DFT results

Calculations on the etch step (*Si)3Si• + Br2(g) → (*Si)3SiBr + Br(g) (the dangling bond taking Br from Br2) on Si(111) with one F on each top Si atom (lateral cell area of 1.15 nm²) with r2SCAN+rVV10 (remark: not checked against measurements; without the halogen atom's spin-orbit coupling) yield an adsorption energy before reaction (negative if bound) of -0.40 eV, an overall reaction energy, separated reactants to separated products of -1.40 eV and an energy of the adsorbed products relative to the separated reactants, before desorption of -1.64 eV.
Calculations on the gas-phase protolysis Pt(CH3)2(cod) + N2H4 → Pt(NH2NH)(CH3)(cod) + CH4 (cod: 1,5-cyclooctadiene) with ωB97X-D3(BJ) yield an entropy of activation at 298 K and 1 bar (singlet pathway, from separated reactants) of -177.4 J/(mol K) and a ZPVE term in the enthalpy barrier for the singlet channel with respect to infinitely separated reactants of -7.9 kJ/mol.
Calculations on a Sn_Ga-F_i pair in IGZO [P2/m, No. 10] (Ga and Zn ordered in rows, charge +1, spin 1/2, about Cs symmetry, nucleus: Zn with 4 O at 1.96 to 1.99 Å, 3.53 Å from the atom with the most spin, mean of 2 alike) with r2SCAN on HSE06 geometries yield a C_Q(⁶⁷Zn) of 8.33 MHz and a Voronoi spin population of the atom of 0.008 electrons.
Calculations on GaN, layered hexagonal, buckling suppressed by constraint, Y dopant on 8.33% of cation sites (in-plane cell vectors of the wurtzite phase's (0001) plane scaled by 0% biaxial strain, one special quasi-random Ga44Y4N48 cell) with DFT-r2SCAN (remark: not checked against measurements) yield a ΔE relative to the wurtzite film of 499.1 meV per formula unit.
With rev-vdW-DF2//r2SCAN+rVV10, we obtain for the reaction C5H14NSi* + H2O → SiMe3(NMe2) + OH* at a full inhibitor layer of (dimethylamino)trimethylsilane (bound by SiMe3(NMe2) → SiC5H14N* + ½ H2; 2.0 per nm²) on clean Mo(110) (lateral cell area: 1.54 nm²) (remark: r2SCAN+rVV10 missed its lab check on layers' densities and losses) an apparent barrier (transition state vs. separated reactants) of 0.24 eV, a reaction energy before product desorption, relative to the separated reactants of -0.65 eV, an overall reaction energy, separated reactants to separated products of 0.39 eV, an overall reaction energy, separated reactants to separated products (annealed surface) of -0.11 eV and a desorption energy of the gaseous by-product of 1.04 eV.
Calculations on an N atom (in C8H25MoN4; bonded to 2 C and Mo; N-C 1.45 Å, N-Mo 2.02 Å) of reacted Mo(NMe2)4 (turned into C8H25MoN4 (with H from the slab, on Ru)) on Ru(0001) with one fcc-bound H atom per top-layer Ru atom (surface concentration Γ = 0.99 nm⁻²) with PBEsol ΔSCF on r2SCAN+rVV10 geometries (remark: its lab check passed, but had no case like this; other products may be lower) yield a N 1s core-electron binding energy (CEBE) from E_F on a scale anchored to one measured line of 397.81 eV.
Calculations on an O vacancy holding two H in amorphous In-Ga oxide (In:Ga = 1:5) with DD-PBE0 (remark: a learned potential made the glass; not checked against measurements) yield a site-to-site standard deviation of the +2/0 thermodynamic transition level of 0.23 eV and a σ of ε(+2/0) over sites, after any downhill hop at each charge of 0.25 eV.
Calculations on polar orthorhombic (Pca21) Hf0.5Zr0.5O2 with V on 12.5% of the cation sites and N on 6.25% of the anion sites (σ = 0, Hf14Zr14V4O60N4 SQS (one configuration), homogeneous P reversal through Pbcm, O anions traversing the metal planes) with HSE06 on r2SCAN+rVV10 geometries yield a calculated energy gap (at the transition state) of 2.14 eV.
Calculations on Y,Ta-codoped polar orthorhombic Hf0.5Zr0.5O2 (Pca2₁) with 6.25% Y and 6.25% Ta on the cation sites (film orientation (001), biaxial strain +2%, alloy model: one Hf14Zr14Y2Ta2O64 SQS, domain state: single, tensor axes: 1 = long axis, 3 = P direction from the fluorite reference) with DFT (LDA) (remark: not checked against measurements) yield an elastic constant C44 of 85 GPa, an elastic constant C55 of 80 GPa and an elastic constant C66 of 112 GPa.
With r2SCAN-D4//ωB97X-D3(BJ), we obtain for the unimolecular decomposition of RhO2(g) to RhO(g) and O(g) (remark: not checked against measurements) a bond dissociation energy at 0 K of 4.63 eV.
Calculations on one H2 molecule in fluorosilicate glass (SiOF) with 7% F (modelled as Si36F8O68) (at one cell's lowest site, centred 2.77 Å from the nearest atom of the undisturbed glass, closest contact H to F 2.61 Å, at rest) with r2SCAN+rVV10 (remark: the glass is a bond-switching model) yield a net Bader charge on the molecule of 0.01 e, an intramolecular bond distance of 0.746 Å, a max. atomic displ. (host atoms) of 0.08 Å and a glass-network distortion energy ΔE_dist of 0.00 eV.
Calculations on the gas-phase dissociation Zr(NH2)(NMe2) → Zr(NMe2) + NH2 with r2SCAN-D4//ωB97X-D3(BJ) (remark: not checked against measurements; a ground state's spin is unsure) yield a bond dissociation energy at 0 K of 4.31 eV.
With DFT-r2SCAN, we obtain for a single Ca impurity atom in a bond-switched amorphous SiO2 network at ordinary density (defect charge +2, ensemble average over cells) (remark: the glass is a bond-switching model) a q_Bader(Ca) at the migration saddle of 1.77 e, a total spin magnetic moment at the top of the migration barrier of 0 Bohr magnetons, a shortest interatomic distance to Ca at the migration transition state of 2.39 Å and a host strain energy at the saddle point of the hop of 1.41 eV.
Calculations on the aqueous reaction between the HF2⁻ anion and SiH(SiH3)2-H (a cluster analogue of silicon) that breaks the Si–H bond (3 additional explicit H₂O, etchant at 1 mol L⁻¹, associative reaction path) with PBE0-D3(BJ)/SMD//B3LYP-D4 (remark: this method missed its lab check) yield a Gibbs free energy of association of the separated reactants into the reactant complex at 25 °C of 31.2 kJ/mol, a ΔG_TS1 vs. isolated reactants (Si–F bond making plus 2 H transfers, T = 25 °C) of 72.0 kJ/mol, a ΔG(separated reactants → intermediate adduct) at 25 °C of 66.3 kJ/mol, a ΔG_TS2 (Si-H breaking + H transfer, T = 25 °C, relative to the free reactants) of 77.2 kJ/mol and a Gibbs free energy change from the separated reactants to the product complex at 25 °C of -21.7 kJ/mol.
Calculations on cleavage through a sheet of Mg on Al sites in the (10-10) plane of AlN [P63mc] (wurtzite structure, 1.62 Mg per nm² or 1 per 4 primitive cells of the plane, neutral cell, cut between atomic planes 1.79 Å apart, with Al and N outermost on both sides) with DFT-r2SCAN yield a cohesive stress at a rigid separation of 0.25 Å of 35.6 GPa, a cohesive stress at a rigid separation of 0.45 Å of 41.4 GPa, a cohesive stress at a rigid separation of 0.65 Å of 39.1 GPa, a cohesive stress at a rigid separation of 0.9 Å of 32.1 GPa, a cohesive stress at a rigid separation of 1.4 Å of 17.8 GPa and a cohesive stress at a rigid separation of 2.2 Å of 5.75 GPa.
With scalar-relativistic MP2, we obtain for a neutral Nb atom interacting with a neutral La atom in vacuum (zero of energy at infinitely separated atoms, lowest electronic state obtained) (remark: not checked against measurements) an interaction energy at a separation of 1.4 Å of 44.37 eV and an interaction energy at a separation of 1.5 Å of 26.49 eV.
With harmonic transition-state theory on optB88-vdW//rev-vdW-DF2, we obtain for *CHC → *C2 + *H on the Co/Si-terminated CoSi(100) facet (remark: the same calculation in rev-vdW-DF2 missed its lab check on barriers) a log10 k_fwd (s⁻¹) at 200 °C of 3.5, a log10 k_fwd (s⁻¹) at 300 °C of 5.1, a log10 k_fwd (s⁻¹) at 400 °C of 6.3 and a log10(k_rev/s⁻¹) at 300 °C, per site at unit coverages of 9.8.
With RPBE on rescaled r2SCAN geometries, we obtain for a free-standing 0.7 nm thick (110) film of Ta [Im-3m] (3 atomic layers, with 6.5 Cl atoms/nm² adsorbed in an ordered layer on the top face, 300 K, current along [1-1-1]) (remark: not checked against measurements) a ballistic electrical conductance per unit transverse length of 9.36 G₀/nm, a Sharvin conductance per unit area of 1.02 ×10¹⁵ S/m², a (G_bal/A)/(G_bal/A)_bulk of 0.606, a ratio of electrical conductivity to that of the bulk for a common constant relaxation time of 0.421 and a ballistic conductance relative to the clean film along the same crystal direction of 0.725.
With DFT-PBEsol, we obtain for monoclinic P21/c HfO2 (lattice-matched to the polar phase's (111) plane under 0% biaxial strain, in its own preferred orientation by energy) (remark: not checked against measurements; the monoclinic phase is strongly distorted) a shortest cell edge in the pseudocubic setting of 5.052 Å, a pseudocubic lattice parameter b_pc, with a_pc ≤ b_pc ≤ c_pc of 5.159 Å and a pseudocubic long-axis length of 5.387 Å.
With RPBE, we obtain for a regular Ga-O bond near the interface of amorphous Al2O3 on amorphous In3GaZn2O8 (0.4 Å into the amorphous Al2O3 from interface 1, total charge 0, reaction: Ga-O + H2O → Ga-OH + H-O) (remark: one path at one site in one model; may include a change elsewhere in the stack; the products have a lower arrangement; not checked against measurements) a FS energy referenced to the separated reactants, neutral site and gas-phase H2O of 1.62 eV.
With ωB97M-V//ωB97X-D3(BJ), we obtain for the gas-phase dissociative ionization e⁻ + GaMe3(NH3) → GaMe3 + NH3⁺ + 2 e⁻ (remark: not checked against measurements) a thermodynamic threshold energy at 0 K of 10.77 eV.
With transition-state theory on rev-vdW-DF2//r2SCAN+rVV10 (no better than guessing on published processes), we obtain for the initial uptake of MoCl5 after the inhibitor bis(dimethylamino)dimethylsilane (100 Pa; a layer with a one-molecule gap in each cell wherever it stays) on clean (110) surface of molybdenum in comparison with amorphous SiO2 bearing 4.1 OH per square nanometer (precursor pressure of 10 Pa) (remark: this method missed its lab check on sticking probabilities; first steps on ideal surfaces, not a film's selectivity; one patch of a glass that a learned potential made; the slab has a lower form; this approach missed its lab check on selectivity; uptake on Mo(110) is rough) a log10 of the Mo(110)/SiO2 uptake rate ratio at 250 °C of 6.9.
Calculations on the elementary step CHCHCHCHC(CH)O* + O* → CHCHCHCHC(C)O* + OH* on Ir(211) with rev-vdW-DF2 yield a C–H distance in the transition state, breaking bond of 1.42 Å, a hydrogen-oxygen distance in the activated complex (bond being formed) of 1.23 Å, a magnitude of the TS imaginary frequency with the slab atoms held fixed of 1495 cm^-1, a net QTAIM charge on the adsorbate in the transition state of -1.29 e and a ΔZPE‡ (forward) of -0.15 eV.
Calculations on SiH3(NiPr2) adsorbed on fluorinated β-Ga2O3(010) with 2.9 terminal and 8.7 bridging F per nm² (coverage 0.73 per nm², reacted: split into SiC6H16N (on F) and H (on Ga), 1 Si-H bond opened) with rev-vdW-DF2//r2SCAN+rVV10 (remark: not checked against measurements; the surface is metastable, as it has a lower form; other products may be lower) yield a reactive chemisorption energy, gas-phase reference (negative = exothermic) of -1.90 eV.